{"compound": "RhSi", "space_group": "Pnma", "system": "one Br atom captured by the Si monovacancy", "method": "PBEsol on rescaled r2SCAN geometries", "remark": "not checked against measurements; the lowest interstitial has a host atom off its site, which may take a high barrier to reach; the small cell strains the interstitial, raising its energy", "log10 of the vacancies per host atom needed to trap half of the Br (100 °C)": -75.0, "log10 of the vacancies per host atom needed to trap half of the Br (400 °C)": -41.4, "log10 of the vacancies per host atom needed to trap half of the Br (800 °C)": -25.9}
{"compound": "TaN", "space_group": "P-6m2", "system": "one Br atom captured by the Ta monovacancy", "method": "r2SCAN meta-GGA", "remark": "not checked against measurements; the small cell strains the interstitial, raising its energy", "log10 of the vacancies per host atom needed to trap half of the Br (100 °C)": -98.9, "log10 of the vacancies per host atom needed to trap half of the Br (400 °C)": -55.0, "log10 of the vacancies per host atom needed to trap half of the Br (800 °C)": -34.7}